DFT results

compound & space group & system & functional & remark & result \\
\hline
3R-tungsten diselenide & - & Ta_W & r²SCAN+rVV10 with HSE06 band edges & - & (0/-) charge transition level above the VBM 0.09 eV; (0/-) charge transition level below the CBM 1.45 eV \\
Sr3SiO & Pnma & O vacancy & r²SCAN+rVV10 with HSE06 band edges & further charges may be stable & (+/0) charge transition level above the VBM 0.47 eV; (+/0) charge transition level below the CBM 0.23 eV \\
baghdadite (Ca3ZrSi2O9) & - & F_O, Wyckoff position 4e at (0.34, 0.61, 0.02) & r²SCAN with HSE06 band edges & - & (+/0) charge transition level above the VBM 5.31 eV; (+/0) charge transition level below the CBM 1.02 eV; (0/-) charge transition level above the VBM 5.95 eV; (0/-) charge transition level below the CBM 0.39 eV \\
ordered Hf0.5Zr0.5O2 & Pc & La_Zr–Sr_Hf center, alloy with ordered site occupancy & r2SCAN meta-GGA & - & (0/-) charge transition level above the VBM 0.17 eV; (-/3-) charge transition level above the VBM 0.61 eV \\
Ag2 Bi1 Sb1 Se4 & Imma & F_Se, on the 8i (0.24, 0.25, 0.0) site & HSE06 hybrid DFT & - & (+/0) charge transition level above the VBM 0.66 eV; (+/0) charge transition level below the CBM 0.00 eV \\
Cd1 Cu2 S1 Se3 Si1 & Cm & F_S & HSE06 hybrid DFT & - & (+/0) charge transition level above the VBM 1.66 eV; (+/0) charge transition level below the CBM 0.02 eV \\
Al1 As1 Se1 Zn1 & R3m & N_Se & HSE06 hybrid DFT & - & (0/-) charge transition level above the VBM 0.08 eV; (0/-) charge transition level below the CBM 2.34 eV \\
LiMg2InSe4 & Pmn21 & N on Se's site, site 2a at 0 0.83 0.12 & r²SCAN+rVV10 with HSE06 band edges & - & (0/-) charge transition level above the VBM 0.94 eV; (0/-) charge transition level below the CBM 2.17 eV \\
quartz (silicon dioxide) & P3221 & C_Si–N_O center & HSE06 hybrid DFT & C_Si–N_O(+2) has rearranged away from the named sites; the host may rearrange around C_Si–N_O(+1) & (2+/+) charge transition level above the VBM 0.87 eV; (2+/+) charge transition level below the CBM 6.91 eV \\
Cd3 S2 Se1 & Fdd2 & Va_Se & r²SCAN+rVV10 with HSE06 band edges & further charges may be stable & (2+/0) charge transition level above the VBM 1.01 eV; (2+/0) charge transition level below the CBM 0.88 eV \\
In1 S6 Sc3 & R3 & S_i & r²SCAN with HSE06 band edges & further charges may be stable & (4+/3+) charge transition level above the VBM 0.46 eV; (4+/3+) charge transition level below the CBM 1.95 eV; (3+/2+) charge transition level above the VBM 0.56 eV; (3+/2+) charge transition level below the CBM 1.85 eV; (2+/0) charge transition level above the VBM 0.61 eV; (2+/0) charge transition level below the CBM 1.80 eV \\
Cu1 Ho1 S2 & Pnma & H_i & r²SCAN with HSE06 band edges & 4f levels left out & (+/-) charge transition level above the VBM 1.60 eV; (+/-) charge transition level below the CBM 1.03 eV \\
aluminium tantalate & C2/m & Va_O, on the 4i (0.14, 0, 0.03) site & DD-RSH-CAM & further charges may be stable & (2+/+) charge transition level above the VBM 5.19 eV; (2+/+) charge transition level below the CBM 2.28 eV; (+/0) charge transition level above the VBM 5.48 eV; (+/0) charge transition level below the CBM 1.99 eV; (0/-) charge transition level above the VBM 6.14 eV; (0/-) charge transition level below the CBM 1.33 eV \\
Cu8 Se6 Si1 & Pmn21 & Va_Cu, Wyckoff position 2a (0, 0.09, 0) & HSE06 hybrid DFT & By its imaginary polar vibration the perfect crystal would distort at 0 K, and these numbers are for the undistorted form & (0/-) charge transition level above the VBM 0.03 eV; (0/-) charge transition level below the CBM 1.26 eV \\
polar orthorhombic hafnia & Pca21 & Ni_i & HSE06 hybrid DFT & - & (+/0) charge transition level above the VBM 4.40 eV; (+/0) charge transition level below the CBM 1.68 eV; (0/2-) charge transition level above the VBM 5.00 eV; (0/2-) charge transition level below the CBM 1.08 eV \\
β-silicon nitride & P63/m & Mg_Si & r²SCAN with HSE06 band edges & further charges may be stable & (-/2-) charge transition level above the VBM 1.61 eV; (-/2-) charge transition level below the CBM 4.15 eV \\
zinc tantalate & P42/mnm & N_O, 4f site at (0.31, 0.31, 0) & HSE06 hybrid DFT & - & (+/0) charge transition level above the VBM 0.81 eV; (+/0) charge transition level below the CBM 3.66 eV; (0/-) charge transition level above the VBM 1.43 eV; (0/-) charge transition level below the CBM 3.04 eV \\
N2 O1 Zr2 & P1 & Si_N, Wyckoff position 1a (0.49, 0.8, 0.52) & r²SCAN with HSE06 band edges & further charges may be stable & (3+/+) charge transition level above the VBM 1.86 eV; (3+/+) charge transition level below the CBM 0.79 eV; (+/0) charge transition level above the VBM 2.54 eV; (+/0) charge transition level below the CBM 0.11 eV \\
strontium gallate & P21/c & Si_Ga, Wyckoff position 4e at (0.22, 0.56, 0.37) & DD-RSH-CAM & further charges may be stable & (+/0) charge transition level above the VBM 6.88 eV; (+/0) charge transition level below the CBM 0.05 eV \\
Cu2 S2 Se1 Si1 & Imm2 & Va_Cu & HSE06 hybrid DFT & - & (0/-) charge transition level above the VBM 0.06 eV; (0/-) charge transition level below the CBM 1.21 eV \\
antifluorite potassium hexachloroplatinate(IV) & - & Pt_i & r²SCAN+rVV10 with HSE06 band edges & further charges may be stable & (0/-) charge transition level above the VBM 2.37 eV; (0/-) charge transition level below the CBM 0.70 eV \\
Ba2 Nb2 O7 & Cmc21 & substitutional vanadium on the niobium site, Wyckoff position 4a (0, 0.34, 0.45) & HSE06 hybrid DFT & - & (0/-) charge transition level above the VBM 2.77 eV; (0/-) charge transition level below the CBM 1.48 eV \\
ordered Cd0.8Zn0.2S & R3m & Va_Zn & HSE06 hybrid DFT & further charges may be stable & (2+/0) charge transition level above the VBM 0.78 eV; (2+/0) charge transition level below the CBM 1.42 eV; (0/2-) charge transition level above the VBM 1.14 eV; (0/2-) charge transition level below the CBM 1.06 eV \\
magnesium fluoride & Pbcn & H_i & r²SCAN with HSE06 band edges & - & (+/-) charge transition level above the VBM 7.02 eV; (+/-) charge transition level below the CBM 2.64 eV \\